Computed values

We ran DFT (PBE) on an In dopant on a Mg site in MgScB<sub>4</sub> (space group Pmmm, no. 47) (1 out of 4) (remark: doubtful: it includes the strain energy of another functional's geometry) and found that its ΔE<sub>sub</sub> is 2.1 eV. When a Co dopant on a Cu site in pyrite-type copper disulphide (1 out of 8) is calculated with DFT-LDA (remark: doubtful: it includes the strain energy of another functional's geometry), the ΔE<sub>sub</sub> is -1.3 eV. When the Fe<sub>3</sub>CoB<sub>2</sub> (110) surface (space group Fmm2, no. 42) (film thickness 7.2 Å) is calculated with r2SCAN meta-GGA, the net magnetization is 1.5 Bohr magnetons per atom. We ran DFT (PBEsol) on the Zr<sub>2</sub>CN (10-10) surface (space group R-3m, no. 166) (film thickness 3.8 Å) and found that its average DOS within approximately ±0.2 eV of the Fermi level is 0.386 states/eV per atom.